cubic perovskite strontium metasilicate
functional: perturbation theory for phonon-assisted absorption (PBEsol, moved to HSE06's band edges)
phonon-assisted optical absorption coefficient α at 0.2 eV above the band gap (T = 10 K): 95.2 per cm
phonon-assisted absorption coefficient α just above Eg: 135.2 per cm